Simulation summary

Compound & Space group & Functional & Remark & Result \\
\hline
PdPtTe4 & No. 164 & GGA-PBEsol & - & resistivity times mean free path, ρλ (along c) 14.71 10⁻¹⁶ Ω m²; Poisson's ratio (Hill average) 0.285; longitudinal speed of sound in a polycrystal 3.450 km/s; transverse speed of sound in a polycrystal 1.893 km/s; elastic Debye temperature 217.5 K \\
Sn2AuPd & No. 164 & r²SCAN & - & resistivity times mean free path, ρλ (along c) 12.87 10⁻¹⁶ Ω m² \\
SnMg2SrSi & No. 107 & GGA-PBEsol & - & resistivity times mean free path, ρλ (along c) 25.68 10⁻¹⁶ Ω m²; Poisson's ratio (Hill average) 0.280; longitudinal speed of sound in a polycrystal 4.586 km/s; transverse speed of sound in a polycrystal 2.536 km/s; elastic Debye temperature 288.6 K \\
Zn2YBaGe2 & No. 164 & r²SCAN & doubtful & resistivity times mean free path, ρλ (along c) 43.55 10⁻¹⁶ Ω m² \\
VTaGe & No. 139 & r²SCAN & - & resistivity times mean free path, ρλ (along c) 13.52 10⁻¹⁶ Ω m²; energy relative to the P4/nmm structure 10.15 meV/atom \\
Sr2IrAgC & P4/mmm & r²SCAN & - & resistivity times mean free path, ρλ (along c) 8.223 10⁻¹⁶ Ω m² \\
Ga3RuZn2 & No. 166 & r²SCAN & - & resistivity times mean free path, ρλ (along c) 21.41 10⁻¹⁶ Ω m² \\
AgIn2Ni3 & No. 191 & r²SCAN & - & resistivity times mean free path, ρλ (along c) 6.925 10⁻¹⁶ Ω m² \\
RuNb5 & No. 123 & r²SCAN & - & resistivity times mean free path, ρλ (along c) 13.80 10⁻¹⁶ Ω m² \\
hexagonal molybdenum monophosphide & - & r2SCAN+rVV10 & - & resistivity times mean free path, ρλ (along c) 9.159 10⁻¹⁶ Ω m² \\
BaCa4Mg & P4/mmm & r²SCAN & - & resistivity times mean free path, ρλ (along c) 23.24 10⁻¹⁶ Ω m² \\
Lu2S & No. 129 & r²SCAN & - & resistivity times mean free path, ρλ (along c) 20.49 10⁻¹⁶ Ω m² \\